First-principles data

Task: estimate the optB88-vdW result for ordered Cs$_{0.5}$Rb$_{0.5}$LiTe [P4mm].
Answer: hole mass (harmonic mean over directions) 0.764 m_e

Q: What does DFT-LDA give for B$_2$AsN [P$\bar{4}$m2]?
A: The lowest optical phonon at the zone centre (negative if imaginary) is 312.3 cm⁻¹.

Task: estimate the PET-OMat-S (machine-learned potential) result for Ga$_4$PtRu$_2$ [I4/mmm] (remark: without LO-TO splitting).
Answer: highest zone-center phonon 248 cm-1

Q: What does mBJ give for wurtzite CdSe [P63mc] (+0.8% biaxial strain in the (11-20) plane)?
A: The calculated band gap is 1.90 eV.
As measured, CdSe (P63mc) has a band gap of 1.75 eV (n-type).

Q: What does GGA-PBEsol give for YHfIr2 [P4/mmm]?
A: The volume is 18.3 Å³/atom.

Q: What does optPBE-vdW give for PdSi$_2$P$_3$ [Imm2]?
A: The density of states within about 0.2 eV of the Fermi level is 0.134 states/eV per atom.

Q: What does HSE give for ReCaF$_6$ [R$\bar{3}$m] (with the lattice vectors of SrReF$_6$)?
A: The lowest optical phonon at the zone centre (negative if imaginary) is 84.92 cm⁻¹.

Q: What does HISS give for ordered Mg$_{0.5}$Zn$_{0.5}$S [I$\bar{4}$2d] (+1% [110] uniaxial strain)?
A: The calculated smallest direct gap is 4.467 eV, the energy relative to the unstrained cell is 0.482 meV/atom and the uniaxial stress, positive in tension is 0.733 GPa.

Task: estimate the GGA-PBEsol result for ordered GaP$_{0.6}$As$_{0.4}$ [Cm] (pressurized to 3 GPa) (remark: without LO-TO splitting).
Answer: highest zone-center phonon 385 cm-1

Q: What does HSE give for ZnAgTi [P$\bar{6}$m2] (with the lattice vectors of HfAgZn) (remark: without LO-TO splitting)?
A: The highest zone-center phonon is 171 cm-1.

Task: estimate the GGA-PBEsol result for In3AlAs2Bi2 [P3m1].
Answer: lowest optical phonon at the zone centre (negative if imaginary) 16.08 cm⁻¹

Q: What does PET-OMAD-S (machine-learned potential) give for AlGaInP$_3$ [P3m1] ((0001)-plane biaxial strain: +1%)?
A: The energy relative to the unstrained cell is 2.057 meV/atom and the mean in-plane stress, positive in tension is 1.506 GPa.

Q: What does MACE-MPA-0 (machine-learned potential) give for TlNa$_2$Cl$_3$ [Immm] (remark: without LO-TO splitting)?
A: The highest zone-center phonon is 161 cm-1.

Q: What does r²SCAN give for InTlNa$_2$I$_4$ [P2/m]?
A: The mean distance from the I site to its 6 nearest neighbours is 3.382 Å.

Q: What does GGA-PBEsol give for ordered AlP$_{0.4}$As$_{0.6}$ [Imm2] (remark: without LO-TO splitting)?
A: The highest zone-center phonon is 429 cm-1.

Task: estimate the PET-OMAD-S (machine-learned potential) result for AlSr$_3$ [P4/mmm].
Answer: formation energy -0.05 eV/atom